First-principles data

monoclinic ZrO2 in P21/c, Mg–N complex (MgZr–NO), charge 0, spin 1/2, on the O site with 3 Zr at a mean 2.09 Å, about C1 symmetry, nucleus: Zr with 7 O at 2.06 to 2.28 Å, 3.02 Å from the atom with the most spin
functional: hybrid DFT (HSE06)
remark: the isotropic part is numerically unsure by about 3 MHz; the isotropic part lacks core polarization
smallest-magnitude principal value of the ⁹¹Zr hyperfine tensor: -11.7 MHz
⁹¹Zr principal hyperfine coupling constant of intermediate magnitude: -12.0 MHz
largest-magnitude principal value of the ⁹¹Zr hyperfine tensor: -19.9 MHz

ordered Ga0.75Al0.25P in P-43m, O interstitial defect (O_i), alloy with ordered site occupancies
functional: DD-RSH-CAM
remark: a charge may not be stable; a lower state may be missing; this method missed its lab check
maximum stable charge state, q_max: 0.00 e
lowest charge state that is stable: -2 e

O interstitial defect in the vicinity of the orthorhombic Hf0.5Zr0.5O2(100)/a-SiO2 interface, 5.6 Å into the orthorhombic Hf0.5Zr0.5O2 from interface 2, bonded to 2 Hf + 1 O at charge 0, bonded to 2 Hf + 1 Zr at charge -2
functional: HISS
remark: one site in one model; the same calculation in HSE06 missed its lab check
Hubbard U of the defect level, U_eff, with q = -1 as the middle charge state: -1.30 eV

GaN (10-10) slab with every top Ga bonded to one OH and every top N to one H, plus 2.0 adsorbed HF per nm², removal of one surface atom as NH3(g), 0.99 nm² surface cell
functional: HSE06//r2SCAN+rVV10
remark: not checked against measurements; a rebuilt layer, which a real surface needn't reach; an upper bound
removal energy of the most easily removed site found, with surface species providing any ligands: 0.52 eV

ordered Ga0.875Al0.125As in F-43m, F interstitial defect (F_i), alloy with ordered site occupancies
functional: DD-RSH-CAM
remark: a lower state may be missing; spin-orbit coupling matters here, and is left out; this method missed its lab check
(1+/1−) level relative to the valence band maximum: 0.19 eV
(1+/1−) level's depth below the conduction band minimum: 1.52 eV

4H-SiC in P63mc, As on Si's site next to interstitial H, on the quasi-cubic site of Si, net spin 1 μB at charge +1 and 0 μB at charge 0, in a metastable form at charge 0
functional: DD-r2SCAN
remark: one charge is never the lowest (negative U); such values missed their lab check
vertical emission energy for recombination of a conduction band electron with the defect in charge state +1: 1.36 eV
vertical photoionisation energy for electron release from charge state 0: 2.61 eV
Eem^vert (h⁺ capture, initial q = 0): 0.89 eV
vertical photoionization energy for hole emission from charge state +1: 2.14 eV

gallium-doped ZrO2 in the polar Pca2_1 phase, Ga on 6.25% of cation sites with compensating V_O on 1.56% of O sites, (001) thin film, in-plane biaxial strain +1%, one Zr30Ga2O63 quasirandom supercell, homogeneous ferroelectric switching along the polar/spacer layer-exchange path
functional: r2SCAN+rVV10
saddle-point volume per cation site: 34.32 Å³
calculated band-gap energy (at the transition state): 4.0 eV

clean Si0.5Ge0.5(001)-2×1, band of the wag of SiH2 bonded to C and Si (mixed with the Si-C stretch of CH3 bonded to Si; rock of CH3 bonded to Si; one mode per cell) at the reacting site after the step SiH3CH3(g) → SiH2CH3* + H* (at the two atoms of one dimer (bare Si and bare Si)), 2.5 nm² cell
functional: DFT-PBEsol
remark: not checked against measurements; the product may have lower forms
IR band intensity per simulation cell (electric field along the surface normal): 11 km/mol